Formula & Symmetry & Functional & Shear modulus [GPa] & Young's modulus [GPa] \\
\hline
orthorhombic SnInS₂Cl & Pnma & r2SCAN+rVV10 & 12 & 30 \\
tetragonal SrTa₂O₆ (strontium metatantalate) & P4₂/mnm & r2SCAN & 65 & 174 \\
monoclinic ZrTlF₇ & P2₁/c & PBEsol & 29 & 73 \\
cubic antiperovskite BiSr₃N & - & r2SCAN+rVV10 & 42 & 97 \\